First-principles data

Compound & Space group & Case & Method & Result \\
\hline
SrAu2GeS4 & I222 & - & AM05 & computed band gap 0.75 eV \\
Sr3CaSe4 & Pm-3m & under +3.38% shear between [110] and [001] & HSE06@PBE & computed band gap 3.01 eV \\
C6H8FNS2 & P41 & - & r2SCAN+D3(BJ) & mean atomic volume 9.7 Å³/atom \\
C12H14MnN4O14 & P-1 & - & rVV10 & wavenumber of the lowest-lying optical phonon at the Brillouin zone centre (negative if imaginary) 53.61 cm^-1 \\